Computed values

When gaseous In(SiHClCH3)(CH3)2 is calculated with ωB97X-D3(BJ), the magnitude of the dipole moment is 2.33 D.
We ran HISS on the calcium–manganese complex (Ca_{Ga}–Mn_{Ga}) in α-GaN (net magnetization 2 μB (q = +1), 3 μB (q = 0)) (remark: such values missed their lab check) and found that its PL FWHM (0 K, electron capture, initial charge +1) is 0.55 eV.
We ran TASK on O interstitial near the amorphous ZrO2/amorphous SiO2 interface (depth of 0.6 Å in amorphous ZrO2 from interface 1, 2 O neighbor(s) in charge state +2, 2 Si and 1 Zr neighbor(s) in charge state -2) (remark: one site in one model; shallow levels aren't counted; includes a wider rearrangement of the stack; the defect moves or rebonds away from this site; its depth differs with its charge) and found that its lowest-formation-energy charge state with the Fermi level at the valence band edge of amorphous ZrO2 is 1 e and its stable charge state at the CBM of amorphous ZrO2 is -2 e.
When polar o-phase ZrO2 (Pca21, No. 29) with anion-site fractions of 3.12% N and 3.12% H (stress: 0, cell: Zr32O60N2H2, polarization switching: homogeneous, path: via tetragonal) is calculated with HSE06 on r²SCAN+rVV10 geometries (remark: not checked against measurements), the ΔE_sw (switching barrier) is 35.8 meV per formula unit.
When interstitial H (charge -1; 3.1 Å into the amorphous SiO2 from the interface; nearest its centre are H at 0.0 Å, Si at 1.5 Å and O at 2.5 Å) in a stack of monoclinic HfO2(001) on amorphous SiO2 is calculated with PBEsol on HSE06 geometries (remark: atoms' shifts narrowly missed their lab check; one small model of the interface), the initial-state Si 2p core-level shift (CLS) in binding energy due to the defect for a single atom at 3.8 Å from its centre (lower in value of 2 inequivalent sites there) is -0.18 eV and the defect-induced chemical shift of the silicon 2p binding energy (initial state, one atom, higher-valued of 2 environments at 3.8 Å from the defect centre) is -0.12 eV.
When the magnesium–titanium complex (Mg_{Si}–Ti_{Si}) in beta-Si3N4 (charge -1, spin 1/2, about C1 symmetry, nucleus: Mg with 4 N at 1.93 to 2.02 Å, part of the defect, 2.02 Å from the atom with the most spin) is calculated with DD-PBE0 on HSE06 geometries (remark: the isotropic part lacks core polarization), the ²⁵Mg isotropic hyperfine coupling constant is 2.74 MHz and the axial component b of the ²⁵Mg hyperfine tensor (A_∥ = A_iso + 2b) is -0.17 MHz.
We ran ωB97X-D3(BJ) on the gas-phase InF3···SiCl4 adduct formed prior to ligand exchange to InClF2 and SiCl3F (total electron spin 0) and found that its d(In–F) for the bond broken by the reaction is 1.94 angstrom, its In-F MBO (bond broken on reaction) is 0.82, its d(Si–Cl) for the bond broken by the reaction is 2.09 angstrom, its Si-Cl MBO (bond broken on reaction) is 1.02, its In-Cl bond distance (bond that forms during the reaction) is 2.67 angstrom and its Mayer bond order for the indium–chlorine bond established in the course of the reaction is 0.29.
When an iron-for-nitrogen substitution in trigonal V2N [P-31m] (lowest of the nonequivalent sites, elemental-reference or zero-vacancy-energy bounds for the rich limits, equilibrium with other compounds disregarded) is calculated with optB86b-vdW on r²SCAN geometries (remark: not checked against measurements), the dissolution energy of Fe from bulk Fe (V-rich) is 2.19 eV and the dissolution energy of Fe from bulk Fe (N-rich) is 5.47 eV.
When a Ga atom (bonded to 4 O; 2.89 Å from the defect) at interstitial H (charge -1; as H on metal; nearest metals Ga at 1.6 Å, In at 1.9 Å, Ga at 2.9 Å, In at 3.3 Å and Ga at 3.4 Å) in amorphous In-Ga-Zn oxide (In:Ga:Zn = 2:3:1) is calculated with r2SCAN (remark: not checked against measurements; a learned potential made the glass; usually not the lowest form at this charge; includes a lasting rearrangement of the glass; without the cell's charged background, about 0.2 eV higher per unit of positive charge; with the core hole its sign may differ), the initial-state Ga 1s core-level shift (CLS) from the mean Ga binding energy in the defect-free film is 0.39 eV and the initial-state contribution to the Ga 1s binding energy shift, referenced to the same atom with no defect present is 0.22 eV.
When the band of the up-and-down vibration of H bonded to three Ru (2 modes per cell) at the reacting site after the step SiH2Cl* → SiH2* + Cl* (earlier: SiH2Cl2 dissociates at its bond to Cl) on bare (0001)-oriented Ru (cell area 1.0 nm²) is calculated with rev-vdW-DF2 (remark: such values missed their lab check in r2SCAN+rVV10; two H had left the Si atom beforehand, which the equation doesn't show; the product may have lower forms), the harmonic band position averaged over modes with intensities as weights is 1146 cm⁻¹.
We ran G0W0@ωB97X-D3(BJ)//ωB97X-D3(BJ) on gaseous ZnCl(dmp) (name: chloro(3-dimethylaminopropyl)zinc) (remark: not checked against measurements) and found that its BE of occupied level 2 (levels counted from the highest, degeneracies grouped) is 10.3 eV, its BE of occupied level 3 (levels counted from the highest, degeneracies grouped) is 10.5 eV, its BE of occupied level 4 (levels counted from the highest, degeneracies grouped) is 10.6 eV, its BE of occupied level 5 (levels counted from the highest, degeneracies grouped) is 12.0 eV, its BE of occupied level 6 (levels counted from the highest, degeneracies grouped) is 12.1 eV and its BE of occupied level 7 (levels counted from the highest, degeneracies grouped) is 12.4 eV.
When an extra Sc atom in hydrogenated amorphous silicon nitride (SiN:H) with 20% H (charge +1, Fermi level at mid-gap, mean over cells' lowest sites) is calculated with PBEsol on r²SCAN geometries (remark: not checked against measurements; the glass is a bond-switching model; the guest binds to a flaw of the glass in some cells), the dissolution energy relative to bulk Sc is -1.77 eV and the insertion energy relative to an isolated Sc atom is -6.30 eV.
When HF2⁻(aq) cleaving the Ge-Ge bond of Ge(OH)-Ge at a corner of a ten-atom germanium cluster capped with H modelling a (111) surface (explicit solvation by 3 further H2O, 1 mol dm⁻³ etchant, by an associative mechanism) is calculated with LC-ωPBE-D3(BJ)/SMD//B3LYP-D4 (remark: this method missed its lab check; the change with temperature is unreliable; ωB97M-V's barriers for Ge and SiGe are far above those from measured etch rates), the lg(k/s⁻¹) per bond from Eyring theory at 80 °C and c(etchant) = 1 mol/L is -12.2.
We ran optB88-vdW on rev-vdW-DF2 geometries on an ordered monolayer of the carboxylic acid C12H24O2 (R-COOH → RCOO* + H*, R = undecyl, H* on a surface anion) on bare rutile SnO2(110) (4.66 molecules per nm², 2 per cell) (remark: not checked against measurements; sensitive to the slab's thickness; not every molecule is bonded to the surface; protons moved, so the layer isn't quite the equation's product) and found that its reaction energy per molecule relative to the uncoated surface and gas-phase molecules (negative = favorable) is -3.12 eV.
When ZrCp(NMe2)3 adsorbed on bare Si0.5Ge0.5(100), with buckled dimers (p(2×2)) (molecularly adsorbed at 0.82 per nm²) is calculated with RPBE-D3//r²SCAN+rVV10 (remark: the same calculation in r2SCAN+rVV10 missed its lab check; partly dissociated, with a bond stretched by over 18%; one random arrangement of the alloy), the adsorption energy E_ads (negative = exothermic) is -2.34 eV.
We ran r2SCAN on Zn diffusion along the Σ5 (001) twist grain boundary in fcc Cu (remark: this method missed its lab check) and found that its relative energy of substitutional Zn, referenced to the most stable Zn state there is 0.00 eV, its relative energy of the substitutional Zn–vacancy pair on Cu sites, referenced to the most stable Zn state there is 0.54 eV and its interstitial or interstitialcy Zn defect energy, with the most stable Zn state there as zero is 0.65 eV.
We ran rev-vdW-DF2 on Co(CH3N(CH2)CH2CH2N(CH3)CH3) adsorbed on Al/Co-terminated CoAl(110) precovered with 4.4 AlCl per nm² (0.91 nm² cell) (remark: this method missed its lab check on clean surfaces) and found that its ΔE_form (ref. Co(s), CH4(g), NH3(g), H2(g)) is 5.18 eV and its change in adsorbate binding energy from the clean surface (positive = weakened, negative = strengthened) is -0.04 eV.
We ran r²SCAN ΔSCF on r²SCAN+rVV10 geometries on a Ti atom (in C6H14O2Ti; bonded to 2 O, and to 3 O of the surface) of the adsorbed product of the step O-H* + O-Ti(OiPr)3* → (O)2Ti(OiPr)2* + iPrOH (earlier: Ti(OiPr)4 binds at O-H and loses OiPr as iPrOH) on OH-terminated m-HfO2(-111) (terminal OH: 2.3 nm⁻², bridging OH: 2.3 nm⁻²) (surface coverage 0.76 nm⁻²) (remark: its lab check passed, but had no case like this; its calibration, in a metal, may not carry over; the product may have lower forms; less sure for a transition metal in a compound) and found that its Ti 2p3/2 BE (vs. E_vac of the adsorbate-free surface, one-point calibration to experiment) is 462.18 eV.
We ran r2SCAN on O-site F in amorphous Ga-Zn mixed oxide ([Ga]:[Zn] = 1:2) (at an O site with original Zn–O bond lengths of 1.96, 1.97, 1.99 and 2.00 Å) (remark: a learned potential made the glass; not checked against measurements; one site in one model) and found that its Fermi level, counted upwards from the conduction band minimum, at which the ion takes two electrons and parts into a neutral O vacancy and a distant ion (charge +1) is 0.53 eV.
We ran HSE06-D3//r²SCAN+rVV10 on SiH2Cl2 adsorbed on fluorinated α-Al2O3(1-102) with 8.2 terminal F and 8.2 bridging F per nm² (molecularly adsorbed at 0.82 per nm²) (remark: not checked against measurements; the surface is metastable, as it has a lower form) and found that its adsorption energy E_ads (negative = exothermic) is -0.35 eV.
When a free-standing (001) slab of monoclinic (P21/c) ZrO2 with 6 cation layers (2×1 cell, bare, 1 Al_Zr + 1 H_i per 54 Å² cell, dopants in the outermost cation layer) is calculated with one-shot HSE06 on r²SCAN+rVV10 orbitals and geometries (remark: not checked against measurements; includes a lasting rearrangement of the host), the dissolution energy of aluminium from α-alumina and H2O, with monoclinic ZrO2 as by-product is -0.714 eV per Al.
We ran LAK on r²SCAN geometries on an In atom (bonded to 6 O; to 5 O without the defect; 3.37 Å from the defect) at an O vacancy (charge +2; the missing O was bonded to 2 Ga; nearest metals Ga at 2.2 Å, Ga at 2.7 Å, Ga at 2.9 Å, In at 3.4 Å and In at 3.5 Å) in indium gallium oxide (amorphous, 1 In per 2 Ga) (remark: such values missed their lab check, which had only other elements; a learned potential made the glass) and found that its ¹¹⁵In quadrupolar coupling constant C_Q is 223 MHz.
When an In atom (bonded to 5 O at 2.04 to 2.45 Å) in amorphous In-Ga oxide (In:Ga = 2:1) (defect-free, quenched sample 6) is calculated with r²SCAN with semicore states (remark: such values missed their lab check, which had only other elements; a learned potential made the glass), the ¹¹⁵In quadrupolar coupling constant C_Q is 220 MHz.
We ran HISS on the tungsten–zinc complex (W_{In}–Zn_{Ga}) in monoclinic InGaZnO4 [P2/m] (cations ordered, In site, first shell of 6 O with mean distance 2.19 Å, m_tot = 1 μB at q = +1 and 2 μB at q = 0, metastable (not lowest-energy) state at q = +1) (remark: this method missed its lab check) and found that its donor level (+/0) above E_v is 3.31 eV and its donor level (+/0) below E_c is 0.73 eV.